First-principles data

Compound; Space group; Functional; Formation energy from the elements [eV/atom]
FrMoBr6; C2/c; r2SCAN+U+rVV10; -0.90
VRu; Pmma; r²SCAN; -0.32
TbCo3B2; P6/mmm; r²SCAN; -0.42
RbBa2MnCl8; P-1; r2SCAN+U+rVV10; -2.24